the (101̄0) Zr₃Sc₂N₄ surface (space group #164) (thickness t = 8.3 Å) was studied in HISS, where its E_vac − EF equals 3.57 eV.

the (1 0 0) AlPt₂MgBa surface (space group #119) (thickness t = 6.4 Å) was studied in DFT (PBEsol), where its E_vac − EF equals 3.57 eV.

Within r2SCAN meta-GGA, the (1 0 1) Co₂Fe₆N surface (space group #139) (thickness t = 8.2 Å) is found to have an E_vac − EF of 4.69 eV.

the (1 0 0) Al₆GaAg₂ surface (space group #12) (thickness t = 16.9 Å) was studied in r2SCAN meta-GGA, where its E_vac − EF equals 4.13 eV.

Within r2SCAN+SOC, the (1 1 0) Al₃Pt₂Rh surface (space group #123) (thickness t = 4.1 Å) is found to have an E_vac − EF of 4.96 eV.

Within DFT (PBEsol), a neutral platinum monovacancy in a sheet of NiPt₃O₈ (36-atom supercell) is found to have an E_vac − EF of 7.10 eV.

Within vdW-DF2, a film with its surfaces parallel to the (110) planes of CuPt₂Co (~8 Å thick) is found to have an E_vac − EF of 5.48 eV.

Within HSE06 hybrid DFT, the (0001) Sn₃Co₂ surface (space group #194) (thickness t = 12.6 Å) is found to have an E_vac − EF of 4.28 eV.

Within DFT (PBEsol), the (0 0 1) InZn₅Zr₆ surface (space group #71) (thickness t = 19.6 Å) is found to have an E_vac − EF of 3.89 eV.

Within DFT (PBEsol), the (10-10) surface of Ni3Au2CuSn6 (space group P-31m) (18.3 Å film) is found to have an E_vac − EF of 4.61 eV.

Within HSE06 hybrid DFT, the (0 1 0) NiFe₄Mn surface (space group #38) (thickness t = 7.1 Å) (remark: doubtful) is found to have an E_vac − EF of 3.57 eV.

the (1 0 0) Ir₂TbB₂ surface (space group #70) (thickness t = 8.7 Å) was studied in DFT (PBEsol), where its E_vac − EF equals 4.13 eV.

the (101̄0) In₂Sc₃Mg surface (space group #164) (thickness t = 8.6 Å) was studied in DFT (PBEsol), where its E_vac − EF equals 3.69 eV.

the (0 0 1) Cu₃Au₂Pt₂ surface (space group #2) (thickness t = 12.3 Å) was studied in DFT (PBEsol), where its E_vac − EF equals 5.25 eV.

Within HSE06 hybrid DFT, the (112̄0) Zn₄RhIrSi₂ surface (space group #187) (thickness t = 6.0 Å) (remark: doubtful: the cell's symmetry or starting geometry may have kept it from a lower structure) is found to have an E_vac − EF of 4.76 eV.

Within r2SCAN meta-GGA, the (100) surface of Mg3Rh2Zn4 (space group C2/m) (12.5 Å film) is found to have an E_vac − EF of 3.80 eV.